According to WC, the ilmenite-type cobalt titanate(0001) surface (film 9.2 angstroms in thickness) has a vacuum work function of 4.7 eV.

According to vdW-DF-C09, the CNNb2(11-20) surface (space group No. 156) (film 8.3 angstroms in thickness) has a vacuum work function of 3.8 eV.

At the PBEsol level, the (110) surface of Fe2CoNi (space group P4/mmm) (8.1 Å film) shows a vacuum work function of 4.9 eV.

According to r²SCAN, the GePdTi(10-10) surface (space group No. 189) (film 7.6 angstroms in thickness) has a vacuum work function of 4.3 eV.

According to PBEsol, the Co2Cu3(0 0 1) surface (space group No. 71) (film 6.3 angstroms in thickness) has a vacuum work function of 4.5 eV.

According to PBE, the CNVW(11-20) surface (space group No. 160) (film 6.1 angstroms in thickness) has a vacuum work function of 4.3 eV.

At the PBEsol level, the C16 Al2Cu(1 0 0) surface (film 12.0 angstroms in thickness) shows a vacuum work function of 4.4 eV.

According to PBE, the Ge5MoSiW2(0 0 1) surface (space group No. 5) (film 13.5 angstroms in thickness) has a vacuum work function of 4.4 eV.

According to PBE, the (0 0 1) face of AuSb2 (gold diantimonide) (space group No. 205) (film 6.8 angstroms in thickness) (remark: doubtful: the cells may differ in a second way, such as a distortion that only some of them made, so their differences needn't come from the stated change) has a vacuum work function of 4.5 eV.

At the PBEsol level, the (010) surface of TaNb2C3 (space group Immm) (4.4 Å film) shows a vacuum work function of 3.4 eV.

At the PBE level, the L10 GaMn(1 1 0) surface (film 7.6 angstroms in thickness) shows a vacuum work function of 4.3 eV.

At the PBE level, the CrB-type vanadium monoboride(0 0 1) surface (film 10.4 angstroms in thickness) shows a vacuum work function of 4.0 eV.